Calculated properties

Task: estimate the GGA-PBE result for ordered Mg0.375Zn0.625Te [#25] (Pmm2 order with 58% unlike pairs) (remark: doubtful: it includes the strain energy of another functional's geometry).
Answer: energy relative to the Pmm2 ordering with 54% unlike pairs -1.671 meV/atom